## Bi₂CrPd₉ (space group P4/mmm)
r2SCAN results
formation enthalpy: -0.20 eV/atom

## TlAg2TcBr8 (space group P-1)
r2SCAN+rVV10 results
6s orbital population per Tl atom (occupied states): 1.6
occupied Tl 6s band center relative to the Fermi level: -5.09 eV
6p orbital population per Tl atom (occupied states): 1.1
4d orbital population per Ag atom (occupied states): 9.9
occupied Ag 4d band center relative to the Fermi level: -2.77 eV
4d orbital population per Tc atom (occupied states): 5.4

## MoNiP₂ (space group Pnma)
r2SCAN results
calculated energy band gap: 0.00 eV

## Hf3Pd2Al4 (space group C2/m)
r2SCAN results
reflectance (λ = 450 nm): 45 %
reflectance (λ = 550 nm): 49 %
reflectance (λ = 633 nm): 51 %
reflectance (λ = 650 nm): 52 %

## K2SnCl2F4 (space group I4/mmm)
r2SCAN results
shear modulus G: 5.2 GPa
E-modulus: 14.2 GPa
Poisson's ratio: 0.38
crystal density: 2.73 g/cc
bulk modulus: 18.8 GPa
elastic anisotropy index Aᵁ: 1.3

## TiV₆W (space group Amm2)
r2SCAN results
average Bader charge of Ti: 0.95 e
average Bader charge of V: 0.12 e
average Bader charge of W: -1.66 e

## LiNiS₃U (space group P2₁/m)
r2SCAN results
density of states at the Fermi level: 0.27 per eV per atom

## NiMo6Te8 (space group P1)
r2SCAN results
3d orbital population per Ni atom (occupied states): 8.9
occupied Ni 3d band center relative to the Fermi level: -1.71 eV
4d orbital population per Mo atom (occupied states): 5.3
occupied Mo 4d band center relative to the Fermi level: -2.36 eV
5s orbital population per Te atom (occupied states): 1.8
occupied Te 5s band center relative to the Fermi level: -11.48 eV